* single B adatom on the Nb(110) surface: r2SCAN+rVV10 (remark: the adatom is metastable, as it's lower once it enters or rearranges the surface) shortest interatomic distance to Nb at the equilibrium adsorption site (lowest in energy) 2.13 Å, elevation above the unadsorbed surface's outermost atom at the energetically lowest site 0.43 Å, Bader charge at the lowest-energy site -1.34 e, absolute value of the Hirshfeld-projected spin moment on the adatom, most stable site 0.00 μ_B